Computed values

near-interface V_O–N defect in the a-SiO$_2$/β-Ga$_2$O$_3$($\bar{2}$01) stack, 1.0 Å into the β-Ga2O3 from interface 1 by HSE06 (remark: one site in one model; a metastable level; includes a wider rearrangement of the stack; this method missed its lab check) => transition level above valence band of β-Ga2O3 (+2/+1) 1.77 eV, transition level above valence band of β-Ga2O3 (+1/0) 1.46 eV
V_O near the a-Al$_2$O$_3$/β-Ga$_2$O$_3$($\bar{2}$01) interface, 0.7 Å into the amorphous Al2O3 from interface 2 by TASK (remark: one site in one model; a metastable level in HSE06; a lower structure may be missing; the same calculation in HSE06 missed its lab check) => transition level above valence band of β-Ga2O3 (+2/+1) 3.29 eV